| Compound | Symmetry | Functional | Result |
|---|---|---|---|
| CsRbTiBr6 | P312 | r2SCAN+rVV10 | hole mass (in the ab plane) 46 m_e; hole mass (along c) 4.3 m_e |
| LiScBr4 | P2/m | r2SCAN+rVV10 | hole mass (along b) 0.72 m_e; hole mass (along c) 1.9 m_e; hole mass (along a) 8.0 m_e |
| rhombohedral thallium silver lead chloride (TlAgPb₂Cl₆) | R3, no. 146 | r2SCAN+rVV10 | hole mass (in the ab plane) 9.6 m_e; hole mass (along c) 7.7 m_e |
| tetragonal DyErO₂Br₂ | P4mm, no. 99 | r2SCAN+rVV10 | hole mass (in the ab plane) 2.2 m_e; hole mass (along c) 1.1 m_e |
| SrBi2ZrO6 | R3 | r2SCAN | hole mass (in the ab plane) 6.1 m_e; hole mass (along c) 17 m_e |
| monoclinic indium vanadium fluoride (In₂VF₆) | P2₁/c, no. 14 | r2SCAN+U | hole mass (normal to the ab plane) 0.54 m_e; hole mass (along a) 4.9 m_e; hole mass (along b) 5.0 m_e |
| trigonal PbMnTeO₆ | P312, no. 149 | r2SCAN+U | hole mass (in the ab plane) 0.87 m_e; hole mass (along c) 0.41 m_e |
| monoclinic gallium aluminum telluride (GaAl₂Te₃) | C2/m, no. 12 | r2SCAN+rVV10 | hole mass (at 6° from a) 0.48 m_e; hole mass (along b) 1.4 m_e; hole mass (at 6° from the normal to the ab plane) 4.9 m_e |
| monoclinic rubidium potassium thallium chloride (Rb₂KTl₃Cl₆) | C2/m, no. 12 | r2SCAN+rVV10 | hole mass (at 6° from c) 4.8 m_e; hole mass (along b) 5.0 m_e; hole mass (at 6° from the normal to the bc plane) 16 m_e |
| rhombohedral potassium neptunium plutonium sulfide (K₄Np₃PuS₈) | R3̄m, no. 166 | r2SCAN+rVV10 | hole mass (in the ab plane) 0.63 m_e; hole mass (along c) 40 m_e |
| monoclinic calcium titanium tantalum oxide (Ca₂TiTaO₆) | C2/m, no. 12 | r2SCAN+U | hole mass (along c) 1.9 m_e; hole mass (along b) 2.3 m_e |
| orthorhombic Pb₆Sb₂O₁₃ | Imm2, no. 44 | r2SCAN | hole mass (along a) 1.9 m_e; hole mass (along c) 9.8 m_e; hole mass (along b) 10 m_e |
| rhombohedral sodium trifluoromanganate (NaMnF₃) | R3c, no. 161 | r2SCAN+U | hole mass (in the ab plane) 37 m_e; hole mass (along c) 29 m_e |
| trigonal Cm₂CF₂ | P3̄m1, no. 164 | r2SCAN | hole mass (in the ab plane) 1.4 m_e |
| monoclinic rubidium mercury manganese bromide (Rb₂HgMnBr₆) | C2/m, no. 12 | r2SCAN+U+rVV10 | hole mass (along b) 0.37 m_e; hole mass (normal to the ab plane) 0.45 m_e |
| monoclinic C₆H₁₈N₄O₆ | P2₁/c, no. 14 | r2SCAN+rVV10 | hole mass (at 5° from c) 24 m_e; hole mass (at 5° from the normal to the bc plane) 41 m_e |